With PBE0-D3(BJ), we obtain for the gas-phase reaction Al(iPr)Cl2 → AlCl2 + iPr a Al-C distance to the leaving ligand in the reactant of 1.950 Å, a total Wiberg-Mayer bond order to the leaving ligand of 0.80, a relaxed force constant of the bond that breaks of 224 N/m, a Bader charge on the leaving ligand in the reactant of -0.68 e and an electronic dissociation energy to unrelaxed fragments of 337 kJ/mol.
Calculations on the gas-phase reaction AlMe2(OiPr) → AlMe(OiPr) + Me with PBE0-D3(BJ) yield a Al-C distance to the leaving ligand in the reactant of 1.952 Å, a total Wiberg-Mayer bond order to the leaving ligand of 0.81, a relaxed force constant of the bond that breaks of 229 N/m, a Bader charge on the leaving ligand in the reactant of -0.76 e and an electronic dissociation energy to unrelaxed fragments of 384 kJ/mol.
With PBE0-D3(BJ), we obtain for the gas-phase reaction Al(vinyl)3 → Al(vinyl)2 + vinyl a Al-C distance to the leaving ligand in the reactant of 1.943 Å, a total Wiberg-Mayer bond order to the leaving ligand of 0.84, a relaxed force constant of the bond that breaks of 245 N/m, a Bader charge on the leaving ligand in the reactant of -0.77 e and an electronic dissociation energy to unrelaxed fragments of 408 kJ/mol.
Calculations on the gas-phase reaction AlMe → Al + Me with PBE0-D3(BJ) yield a Al-C distance to the leaving ligand in the reactant of 1.987 Å, a total Wiberg-Mayer bond order to the leaving ligand of 0.87, a relaxed force constant of the bond that breaks of 189 N/m, a Bader charge on the leaving ligand in the reactant of -0.80 e and an electronic dissociation energy to unrelaxed fragments of 335 kJ/mol.
Calculations on the gas-phase reaction AlMe2(CH2Ph) → AlMe2 + CH2Ph with PBE0-D3(BJ) yield a Al-C distance to the leaving ligand in the reactant of 1.977 Å, a total Wiberg-Mayer bond order to the leaving ligand of 0.72, a relaxed force constant of the bond that breaks of 209 N/m, a Bader charge on the leaving ligand in the reactant of -0.77 e and an electronic dissociation energy to unrelaxed fragments of 337 kJ/mol.
With PBE0-D3(BJ), we obtain for the gas-phase reaction AlMe2(NEtMe) → AlMe(NEtMe) + Me a Al-C distance to the leaving ligand in the reactant of 1.956 Å, a total Wiberg-Mayer bond order to the leaving ligand of 0.83, a relaxed force constant of the bond that breaks of 228 N/m, a Bader charge on the leaving ligand in the reactant of -0.76 e and an electronic dissociation energy to unrelaxed fragments of 388 kJ/mol.
Calculations on the gas-phase reaction AlMe2Et → AlMeEt + Me with PBE0-D3(BJ) yield a Al-C distance to the leaving ligand in the reactant of 1.958 Å, a total Wiberg-Mayer bond order to the leaving ligand of 0.83, a relaxed force constant of the bond that breaks of 225 N/m, a Bader charge on the leaving ligand in the reactant of -0.77 e and an electronic dissociation energy to unrelaxed fragments of 385 kJ/mol.